Simulation summary

[SevenNet-0 (machine-learned potential)] PbLa2Cu2O6 in I4/mmm, no. 139: enthalpy of formation = -1.95 eV/atom